First-principles data

When interstitial H in zinc blende ZnS [F-43m, no. 216] (charge -1) is calculated with r²SCAN, the Bader charge of Zn (mean over 2 atoms 1.8 Å from the defect's centre) is 0.95 e, the Bader charge of Zn (mean over 2 atoms 2.3 Å from the defect's centre) is 0.96 e, the Bader charge of S (mean over 6 atoms 2.8 Å from the defect's centre) is -0.94 e, the Bader charge of Zn (mean over 3 atoms 4.5 Å from the defect's centre) is 0.94 e and the Bader charge of S (mean over 2 atoms 4.5 Å from the defect's centre) is -0.94 e. When one additional B atom incorporated in an amorphous Ti35Si22N43 matrix (in one cell, at the highest saddle of the easiest endless path, with nearby atoms Si 1.89, Si 2.00, Ti 2.08, Si 2.12 Å away, without zero-point energy) is calculated with r²SCAN (remark: not checked against measurements; for H in metallic glasses such barriers are mostly above the measured ones; a learned potential made the glass), the activation energy of permeation (per atom, from α-rhombohedral B) is 2.35 eV and the activation energy of diffusion is 2.34 eV. We ran HSE on La on the Sb site in BiSbTe3 [P2/m, no. 10] (an ordered alloy) and found that its distance from the La atom to its nearest neighbour, Te (charge 0) is 3.20 Å and its displacement of the La atom from the lattice site (charge 0) is 0.04 Å. When Sn on the Zn site complexed with interstitial H in zincite (ZnO) (net spin 0 μB at charge +3 and 1 μB at charge +2, in a metastable form at charge +3) is calculated with HSE06 + one-dimensional multiphonon theory (remark: one charge is never the lowest (negative U); the pair isn't bound at some charges; one vibration describes it poorly; the repulsion is overstated; such values missed their lab check badly, and real capture can be far faster), the direct multiphonon capture cross-section at 300 K (hole capture at charge +2) is 4.3e-23 cm², the direct multiphonon capture cross-section at 450 K (hole capture at charge +2) is 7e-22 cm², the direct multiphonon capture coefficient at 300 K (hole capture at charge +2) is 3.9e-16 cm³/s and the activation energy of the capture cross-section near 300 K (hole capture at charge +2) is 0.20 eV. We ran HSE06 on r2SCAN geometries on Lomer edge dislocation with an V interstitial in Si [Fd-3m, no. 227] (Burgers vector 1/2⟨110⟩, line along ⟨110⟩, glide plane (001), core structure: 5/7 ring, one defect per 15.4 Å of line) (remark: not checked against measurements; the crystal between the cell's cores is strongly sheared) and found that its most stable charge state (at the core, Fermi level at mid-gap) is 0.00 e, its most stable charge state (in the bulk, Fermi level at mid-gap) is 1 e, its transition level above the bulk valence band (+2/0, at the core) is 0.51 eV, its transition level above the bulk valence band (+2/+1, in the bulk) is 0.44 eV and its transition level above the bulk valence band (+1/0, in the bulk) is 1.00 eV. When gaseous GaH3(PH3) (name: trihydrido(phosphine)gallium) is calculated with binary-encounter-Bethe (BEB) theory on G0W0 levels//ωB97X-D3(BJ) (remark: not checked against measurements), the electron energy at the peak of the ionization cross section is 65 eV. When Nb on the Y site in trigonal YOF (with the pure elements as reservoirs) is calculated with HSE (remark: a hybrid suits this metal reservoir poorly; not checked against measurements), the formation energy with Fermi level in mid gap is 3.50 eV, the most stable charge with Fermi level in mid gap is 2 e, the formation energy with Fermi level at valence band top (charge +2) is -3.13 eV, the formation energy with Fermi level at valence band top (charge +1) is 0.66 eV, the formation energy with Fermi level at valence band top (charge 0) is 4.96 eV and the formation energy with Fermi level at valence band top (charge -2) is 17.12 eV. When *CO2 → *CO + *O on Rh(111) predosed with oxygen to 9.9 atoms nm⁻² (1.01 nm² cell) is calculated with r2SCAN+rVV10//rev-vdW-DF2 (remark: the same calculation in rev-vdW-DF2 missed its lab check on clean surfaces' barriers; the layer rearranges into a higher form than its reference, and a lower one may exist; the search may have missed a lower arrangement of the layer; the slab's lower magnetic state isn't used), the reverse activation barrier from the separately adsorbed products is 1.36 eV. We ran rev-vdW-DF2 on Mn diffusion along the coincidence interface of Cu(111) with two sheets of graphene (matched at 12:13 surface cells, rotated by 16.1°, graphene strained by -1.5% and -1.5%) (remark: the same calculation in r2SCAN missed its lab check; an idealized interface) and found that its segregation energy from its most stable site in bulk Cu (negative if bound) is 0.01 eV. We ran r²SCAN on Li migration by the vacancy mechanism in RhAl [Pm-3m] (on Al's site, paired with a vacancy of Al) (remark: this method missed its lab check; may not be converged with the cell's size) and found that its activation energy of diffusion at a fixed vacancy concentration is 2.49 eV. When the reaction SbH3(g) → SbH2* + H* (dissociative adsorption; SbH2 goes to the Ge atom and H to the Sn atom) at neighbouring atoms of two dimers in one row (bare Ge and bare Sn) on clean Ge(001)-(2×1) surface (2.56 nm² cell) is calculated with r2SCAN+rVV10 (remark: this method missed its lab check on barriers; a barrierless path may exist), the activation barrier (from the adsorbed state) is 0.42 eV, the transition-state energy (relative to the separated reactants) is -0.38 eV and the reverse barrier is 0.95 eV. When the band of the umbrella of CH3 bonded to Si (2 modes per cell) at the reacting site before the step O-H* + SiMe3(NMe2) → O-SiMe3* + HNMe2 on alpha-cristobalite SiO2(101) with mixed OSiMe3/OH termination (2.4 and 2.4 groups/nm², respectively) (1.6 nm² cell) is calculated with r2SCAN+rVV10 (remark: not checked against measurements; one of several forms of this termination), the infrared intensity (per cell, field normal to the surface) is 1.7 km/mol. When the reaction Ga(CH3)3(g) → Ga(CH3)2* + CH3* (dissociative adsorption; Ga(CH3)2 goes to the Sb atom and CH3 to the Ga atom) at two bonded surface atoms (bare Ga and bare Sb) on clean GaAs(110) (1.35 nm² cell) is calculated with rev-vdW-DF2//r2SCAN+rVV10 (remark: r2SCAN+rVV10 missed its lab check on barriers), the activation barrier (from the adsorbed state) is 0.25 eV, the transition-state energy (relative to the separated reactants) is -0.40 eV, the reverse barrier is 0.55 eV and the overall barrier (largest rise from any state to a later one) is 0.25 eV. When the reaction Fe(hfac)2* → Fe(hfac)2(g) at the added Fe atom (originally bonded to 4 Fe) on adatom on Fe(110) (1.44 nm² cell) is calculated with rev-vdW-DF2//r2SCAN+rVV10 (remark: not checked against measurements; crowded by its periodic images), the desorption energy of the etch product is 4.93 eV. When Si on the La site complexed with Y on the La site in hexagonal La2O3 [P-3m1, no. 164] (charge +1, C1 but nearly Cs symmetry, local vibrational mode: the 2nd highest of 4) is calculated with RPBE at r2SCAN's lattice (remark: its lab check passed, but had no case like this), the harmonic wavenumber is 816 cm-1. When an In atom (neighbours O at 2.13, 2.20, 2.23 and 2.27 Å; H at 1.79 Å; nearest metal Ga at 2.97 Å; 1.79 Å from the defect) at an O vacancy with one H 2.7 Å away (charge 0; as H on metal; the missing O was bonded to 1 In, 1 Ga and 2 Zn; the metals nearest to the vacant site are Ga at 1.7 Å, In at 2.0 Å, Zn at 2.8 Å, Zn at 3.0 Å and Zn at 3.0 Å) in amorphous In-Ga-Zn-O (In:Ga:Zn = 3:1:2) is calculated with r²SCAN (remark: not checked against measurements; a learned potential made the glass; it may ionize in a larger cell; this method's Ga and In couplings were 30 to 70% too small in two measured radicals; the isotropic part lacks core polarization; this form is never the stable one in HSE06), the isotropic ¹¹⁵In hyperfine coupling is 393 MHz, the principal ¹¹⁵In hyperfine value (smallest in size) is 327 MHz, the principal ¹¹⁵In hyperfine value (middle in size) is 333 MHz and the principal ¹¹⁵In hyperfine value (largest in size) is 517 MHz.